First-principles data

amorphous HfO2 with 6.7 OH per 100 Å² of surface, reaction Hf(NEtMe)4 → HfC12H32N4(H)* (in which the surface's O-H bond parts, with what it took from the surface in brackets; Hf(NEtMe)4 = tetrakis(ethylmethylamido)hafnium) at a full inhibitor layer of acetylacetone (enol) (bound by Hacac + OH* → C5H7O2* + H2O; 3.3 per nm²), less one molecule per cell,, supercell area of 1.19 nm² by r2SCAN+rVV10 (remark: not checked against measurements; crowded by its periodic images; one patch of a glass that a learned potential made) → activation energy E_a referenced to the adsorbed state 1.05 eV